Calculated properties

At the LAK on r²SCAN geometries level, an O atom (bonded to 2 In and 2 Ga; to 1 In and 2 Ga without the defect; 3.20 Å from the defect) at an O vacancy (charge +2; the missing O was bonded to 1 In and 2 Ga; nearest metals Ga at 1.9 Å, Ga at 2.1 Å, In at 2.4 Å, In at 3.4 Å and In at 3.6 Å) in amorphous In-Ga mixed oxide with a molar In-to-Ga ratio of 1:1 (remark: such values missed their lab check; a learned potential made the glass; the sign means little, as η is near 1) shows a NQCC C_Q for ¹⁷O of -4.13 MHz.
According to r²SCAN, an O atom (bonded to 2 Ga and 1 Zn; 3.96 Å from the defect) at an O vacancy holding one H (charge +1; as H on metal; the missing O was bonded to 1 In and 2 Ga; nearest metals Ga at 1.6 Å, In at 2.5 Å, Ga at 2.8 Å, Ga at 2.8 Å and In at 3.2 Å) in amorphous indium gallium zinc oxide with an atomic ratio of In:Ga:Zn = 2:3:1 (remark: such values missed their lab check; a learned potential made the glass; includes a lasting rearrangement of the glass) has a NQCC C_Q for ¹⁷O of 6.06 MHz and a η (EFG) of 0.87.
At the HSE06 on r²SCAN geometries level, an O atom (bonded to 3 In and 1 Zn; 2.88 Å from the defect) at interstitial H (charge -1; as a hydroxyl; nearest metals In at 2.5 Å, In at 2.5 Å, In at 2.7 Å, Zn at 2.8 Å and In at 2.9 Å) in amorphous In-Zn oxide (In:Zn = 1:1) (remark: such values missed their lab check; a learned potential made the glass; it may ionize in a larger cell; metals trap two of the electrons, and in HSE06 such forms are almost never as stable as charge +1; the sign means little, as η is near 1) shows a NQCC C_Q for ¹⁷O of 3.76 MHz.
According to HSE06 on r²SCAN geometries, an O atom (bonded to 1 In and 2 Ga; 2.57 Å from the defect) at an O vacancy holding two H (charge +2; as one H on metal and a hydroxyl; the missing O was bonded to 3 Ga; nearest metals Ga at 1.5 Å, Zn at 2.9 Å, Ga at 3.0 Å, Ga at 3.0 Å and Ga at 3.0 Å) in amorphous indium gallium zinc oxide with an atomic ratio of In:Ga:Zn = 1:4:1 (remark: such values missed their lab check; a learned potential made the glass; includes a lasting rearrangement of the glass) has a NQCC C_Q for ¹⁷O of 5.68 MHz.
According to LAK on r²SCAN geometries, an O atom (of a hydroxyl; neighbours Zn at 1.95 Å (which has 4 O), Zn at 2.02 Å (4 O), Zn at 2.30 Å (5 O); H at 0.974 Å; 0.97 Å from the defect) at interstitial H (charge -1; as a hydroxyl; nearest metals Zn at 2.6 Å, Zn at 2.6 Å, Zn at 2.6 Å, Ga at 2.7 Å and Zn at 2.7 Å) in amorphous indium gallium zinc oxide with an atomic ratio of In:Ga:Zn = 1:3:6 (remark: such values missed their lab check; a learned potential made the glass; metals trap two of the electrons, and in HSE06 such forms are almost never as stable as charge +1; includes a lasting rearrangement of the glass) has a NQCC C_Q for ¹⁷O of -5.35 MHz and a η (EFG) of 0.60.
According to r²SCAN, an O atom (bonded to 2 In and 1 Zn; to 3 In and 1 Zn without the defect; 2.76 Å from the defect) at an O vacancy with one H 3.2 Å away (charge -1; as H on metal; the missing O was bonded to 1 In, 1 Ga and 1 Zn; the metals nearest to the vacant site are In at 1.7 Å, In at 2.0 Å, In at 2.3 Å, Zn at 2.3 Å and Zn at 3.7 Å) in amorphous indium gallium zinc oxide with an atomic ratio of In:Ga:Zn = 5:1:6 (remark: such values missed their lab check; a learned potential made the glass; the structure isn't a minimum in HSE06; metals trap two of the electrons, and in HSE06 such forms are almost never as stable as charge +1) has a NQCC C_Q for ¹⁷O of 4.46 MHz and a η (EFG) of 0.77.
According to LAK on r²SCAN geometries, an O atom (neighbours Zn at 2.02 Å (which has 4 O), In at 2.15 Å (6 O), Zn at 2.16 Å (4 O), In at 2.26 Å (6 O); 3.03 Å from the defect) at interstitial H (charge -1; as H on metal; nearest metals Zn at 1.6 Å, Zn at 2.2 Å, Zn at 2.7 Å, In at 2.8 Å and Zn at 3.0 Å) in amorphous In-Zn oxide (In:Zn = 2:1) (remark: such values missed their lab check; a learned potential made the glass; usually not the lowest form at this charge; includes a lasting rearrangement of the glass) has a NQCC C_Q for ¹⁷O of 3.44 MHz and a η (EFG) of 0.44.
According to LAK on r²SCAN geometries, an O atom (bonded to 3 Ga; 2.70 Å from the defect) at an O vacancy (charge 0; the missing O was bonded to 3 Ga; nearest metals Ga at 1.4 Å, Ga at 1.6 Å, Ga at 2.6 Å, Ga at 3.3 Å and Ga at 3.3 Å) in amorphous Ga-Zn oxide (Ga:Zn = 5:1) (remark: such values missed their lab check; a learned potential made the glass; includes a lasting rearrangement of the glass) has a NQCC C_Q for ¹⁷O of 3.67 MHz.
According to HSE06 on r²SCAN geometries, an O atom (bonded to 2 In and 2 Zn; 3.18 Å from the defect) at an O vacancy (charge +2; the missing O was bonded to 2 In and 2 Zn; nearest metals Zn at 2.1 Å, Zn at 2.3 Å, In at 2.4 Å, In at 2.4 Å and Zn at 2.8 Å) in amorphous In-Zn mixed oxide with a molar In-to-Zn ratio of 1:2 (remark: such values missed their lab check; a learned potential made the glass; includes a lasting rearrangement of the glass) has a NQCC C_Q for ¹⁷O of -2.69 MHz.
According to r²SCAN with semicore states, an O atom (bonded to 1 In and 2 Ga at 1.87 to 2.22 Å) in amorphous In-Ga mixed oxide with a molar In-to-Ga ratio of 1:2 (melt-quench model no. 3, without defects) (remark: such values missed their lab check; a learned potential made the glass) has a NQCC C_Q for ¹⁷O of 4.09 MHz.
According to r²SCAN, an O atom (bonded to 2 In and 1 Ga; to 3 In and 1 Ga without the defect; 3.05 Å from the defect) at an O vacancy (charge +2; the missing O was bonded to 3 In; nearest metals In at 2.0 Å, In at 2.3 Å, In at 2.4 Å, Ga at 3.1 Å and Ga at 3.4 Å) in amorphous indium gallium zinc oxide with an atomic ratio of In:Ga:Zn = 3:2:1 (remark: such values missed their lab check; a learned potential made the glass; the sign means little, as η is near 1) has a NQCC C_Q for ¹⁷O of 2.95 MHz and a η (EFG) of 0.95.
According to HSE06 on r²SCAN geometries, an O atom (bonded to 3 In; 3.13 Å from the defect) at an O vacancy with one H 3.3 Å away (charge -1; as H on metal; the missing O was bonded to 2 Ga and 1 Zn; the metals nearest to the vacant site are Ga at 1.6 Å, In at 2.0 Å, Ga at 2.2 Å, Zn at 3.3 Å and In at 3.7 Å) in amorphous indium gallium zinc oxide with an atomic ratio of In:Ga:Zn = 10:1:1 (remark: such values missed their lab check; a learned potential made the glass; it may ionize in a larger cell; metals trap two of the electrons, and in HSE06 such forms are almost never as stable as charge +1; includes a lasting rearrangement of the glass) has a NQCC C_Q for ¹⁷O of 5.63 MHz.
At the r²SCAN with semicore states level, an O atom (bonded to 2 Ga and 1 Zn at 1.83 to 1.93 Å) in amorphous Ga-Zn mixed oxide with a molar Ga-to-Zn ratio of 1:1 (melt-quench model no. 6, without defects) (remark: such values missed their lab check; a learned potential made the glass) shows a NQCC C_Q for ¹⁷O of 4.25 MHz.
At the HSE06 on r²SCAN geometries level, an O atom (bonded to 2 In and 1 Ga; 3.71 Å from the defect) at interstitial H (charge -1; as H on metal; nearest metals In at 1.9 Å, In at 1.9 Å, Ga at 2.3 Å, In at 3.2 Å and Ga at 3.3 Å) in amorphous In-Ga mixed oxide with a molar In-to-Ga ratio of 2:1 (remark: such values missed their lab check; a learned potential made the glass; usually not the lowest form at this charge) shows a NQCC C_Q for ¹⁷O of 4.57 MHz.
According to r²SCAN, an O atom (bonded to 1 In and 2 Ga; 2.94 Å from the defect) at an O vacancy holding one H (charge -1; as H on metal; the missing O was bonded to 1 In and 2 Ga; nearest metals Ga at 1.3 Å, Ga at 1.8 Å, In at 2.4 Å, Ga at 3.1 Å and Ga at 3.6 Å) in amorphous In-Ga mixed oxide with a molar In-to-Ga ratio of 1:5 (remark: such values missed their lab check; a learned potential made the glass; the structure isn't a minimum in HSE06; it may ionize in a larger cell; metals trap two of the electrons, and in HSE06 such forms are almost never as stable as charge +1) has a NQCC C_Q for ¹⁷O of 5.01 MHz and a η (EFG) of 0.43.
At the HSE06 on r²SCAN geometries level, an O atom (bonded to 1 In and 2 Ga; 3.47 Å from the defect) at an O vacancy with one H 4.2 Å away (charge -1; as H on metal; the missing O was bonded to 2 In and 1 Zn; the metals nearest to the vacant site are In at 1.6 Å, In at 1.8 Å, Zn at 2.2 Å, Zn at 2.6 Å and In at 3.4 Å) in amorphous InGaZnO4 of low density (5.24 g/cm³) (remark: such values missed their lab check; a learned potential made the glass; metals trap two of the electrons, and in HSE06 such forms are almost never as stable as charge +1) shows a NQCC C_Q for ¹⁷O of 4.74 MHz.